Computed values

PBEsol run on In4S4TeSe in P1, triclinic (remark: doubtful: it includes the strain energy of another functional's geometry) finished: energy relative to the composition-weighted average of In2S2Se and In2S2Te in their C2 forms = 1.809 meV atom⁻¹